## amorphous SiO2 surface with an OH density of 4.1 nm⁻², reaction OH* + Hthd → thd* + H2O (Hthd = 2,2,6,6-tetramethyl-3,5-heptanedione (enol)), lateral cell area 1.45 nm², under 10 Pa of gas
transition-state theory on r2SCAN+rVV10 results
remark: not checked against measurements; one patch of a glass that a learned potential made; the slab has a lower form
E_a for desorption of the gaseous product (Arrhenius, 250 °C): 0.33 eV
log10 of the pre-exponential of the product desorption step in s⁻¹ at 250 °C: 15.6
log10 of the desorption rate constant of the gaseous product in s⁻¹ at 250 °C: 12.4

## clean Si(001)-2×1 at an in-plane strain of +1.5%, reaction C (adatom) + Si (top layer) → C (top layer) + Si (adatom) (incorporation of an adatom), 2.44 nm² supercell
r2SCAN+rVV10 results
remark: a bare dimer is flat rather than buckled in some state; on this stretched face a flat dimer may be lower
average C adatom–substrate bond length: 1.82 Å
average bond length between C in the topmost layer and the host atoms: 1.86 Å

## a single Zn adatom on Si(111), with one H on each top Si atom
rev-vdW-DF2 results
remark: the same calculation in r2SCAN+rVV10 missed its lab check on metal adatoms
E_ads (vs. isolated atom, negative = bound): -0.105 eV

## hydroxylated monoclinic HfO2(-111), with 2.3 terminal OH and 2.3 bridging OH per nm², adsorbed product of the step O-H* + TaCl5 → O-TaCl4* + HCl, coverage 0.76 per nm²
r2SCAN on r2SCAN+rVV10 geometries results
remark: the product may have lower forms
vacuum level with the adsorbate relative to that of the adsorbate-free surface: 0.76 eV

## decomposition of adsorbed Ti(N(CH3)2)(NH3) to adsorbed Ti(NH3) and N(CH3)2 species on the N/Ti-terminated (100) surface of TiN
harmonic transition-state theory on optB88-vdW//rev-vdW-DF2 results
remark: the same calculation in rev-vdW-DF2 missed its lab check on barriers; only an estimate, as no saddle converged
log10 k_f(200 °C) in s⁻¹: 0.0
log10 k_f(300 °C) in s⁻¹: 2.5
log10 k_f(400 °C) in s⁻¹: 4.2
log10 of the backward rate constant in site⁻¹ s⁻¹ at 300 °C and unit coverages: 13.1

## hydrolytic cleavage of the silicon–oxygen bond of the SiO2 model compound Si(OH)3-OSi(OH)3 facilitated by aqueous H2SO4, associative reaction path, 1 M etchant as a preformed complex, 3 added explicit waters
ωB97M-V/SMD//B3LYP-D4 results
remark: this method missed its lab check; the change with temperature is unreliable
ΔG‡(80 °C, largest rise from reactants or any earlier minimum): 82.3 kJ/mol
log10 of the pseudo-first-order Eyring rate constant per bond in s⁻¹ at 80 °C and 1 mol/L preassociated etchant: 0.7
ΔG‡(160 °C, largest rise from reactants or any earlier minimum): 99.0 kJ/mol
log10 of the pseudo-first-order Eyring rate constant per bond in s⁻¹ at 160 °C and 1 mol/L preassociated etchant: 1.0

## amorphous In-Ga-O with In:Ga = 1:2, O atom (neighbours Ga at 1.84 Å (which has 4 O), Ga at 1.93 Å (4 O), Ga at 1.95 Å (4 O); 2.48 Å from the defect) at an O vacancy (charge +1; the missing O was bonded to 1 In and 2 Ga; nearest metals In at 1.9 Å, Ga at 1.9 Å, Ga at 2.3 Å, Ga at 3.1 Å and Ga at 3.7 Å)
HSE06 on r2SCAN geometries results
remark: not checked against measurements; a learned potential made the glass; this form is never the stable one in HSE06
¹⁷O a_iso: -82.0 MHz
oxygen-17 principal hyperfine parameter A of smallest magnitude: -74.0 MHz
¹⁷O hyperfine principal value (intermediate in magnitude): -74.0 MHz
principal ¹⁷O hyperfine coupling constant of largest magnitude: -99.0 MHz

## gas-phase reaction BF3 + H2O → BF2(OH) + HF
PBE0-D3(BJ) results
transition-state imaginary wavenumber (magnitude): 997 cm^-1
O-H distance of the breaking bond at the TS: 1.269 Å
B-F distance of the breaking bond at the TS: 1.653 Å
transition-state F-H bond length (bond being formed): 1.118 Å
transition-state B-O bond length (bond being formed): 1.493 Å

## ZnInGaO4 (R3m), La on In's site, ordered model, neutral, 1e20 defects/cm³, 300 K, relaxation-time approximation
PBEsol (partly with r2SCAN force constants) + T-matrix and Boltzmann transport results
remark: the same calculation in r2SCAN missed its lab check; the real, disordered material conducts heat much less well
frequency below which phonons carry 50% of the heat: 1.5 THz
phonon mean-free-path threshold below which 50% of heat conduction occurs: 210 nm

## EI fragmentation Fe(PF3)3 + e⁻ → [PF3]⁺ + Fe(PF3)2 + 2e⁻ (gas phase)
ωB97M-V//ωB97X-D3(BJ) results
remark: not checked against measurements
minimum energy thermochemically required for the reaction at 0 K: 12.88 eV

## gas-phase dissociation tBuI⁻ (in loosely held pieces) → tBu + I⁻, parent molecule: tert-butyl iodide
ωB97M-V//ωB97X-D3(BJ) results
remark: not checked against measurements
fragmentation energy at 0 K: 0.21 eV

## amorphous indium gallium zinc oxide with an atomic ratio of In:Ga:Zn = 4:2:3, Zn atom (bonded to 5 O; 3.45 Å from the defect) at an O vacancy holding one H (charge -1; as H on metal; the missing O was bonded to 2 In and 1 Ga; nearest metals Ga at 1.7 Å, In at 2.1 Å, Zn at 2.7 Å, In at 3.4 Å and Zn at 3.5 Å)
LAK on r2SCAN geometries results
remark: such values missed their lab check; a learned potential made the glass; it may ionize in a larger cell; metals trap two of the electrons, and in HSE06 such forms are almost never as stable as charge +1; includes a lasting rearrangement of the glass; the sign means little, as η is near 1
⁶⁷Zn quadrupole coupling constant (C_Q): 18.0 MHz

## gaseous Si(NH3), name: amminesilicon
PBE0-D3(BJ)//ωB97X-D3(BJ) results
remark: not checked against measurements
ionisation energy (vertical): 6.59 eV
IE_ad: 6.52 eV
adiabatic electron affinity for forming the anion as weakly bound fragments: 0.59 eV
VDE of the anionic complex of weakly interacting fragments: 1.65 eV

## electron attachment to an isolated Ca(O2CH)2 molecule with dissociation into neutral Ca(O2CH) and the O2CH⁻ anion
PBE0-D3(BJ)//ωB97X-D3(BJ) results
remark: not checked against measurements
minimum energy thermochemically required for the reaction at 0 K: 2.23 eV

## Sr-substituted polar orthorhombic ZrO2 with Sr on 3.12% of cation sites and 1.56% of the O sites vacant to compensate it, (001) film, equibiaxial strain +3%, one SQS realization, cell contents Zr31SrO63
LDA results
remark: not checked against measurements
mean static k value at fixed strain: 28.6
ε_⊥ (static, normal to the film plane, fixed strain): 29.8
mean high-frequency relative permittivity: 5.42
static dielectric tensor component ε_11 at fixed strain, with 1 along the long axis a: 23.5
b-axis static k value at fixed strain: 32.4
κ along the polar axis c (static, fixed strain): 29.8

## one Au atom adsorbed on 4% biaxially tensile-strained free-standing pristine graphene
HSE06+rVV10 on r2SCAN+rVV10 geometries results
remark: the same calculation in r2SCAN+rVV10 missed its lab check
−ΔE_ads at the most stable site, relative to the free atom: 0.38 eV
energy at the top of the pass-through barrier, relative to the atom far from the sheet: 9.05 eV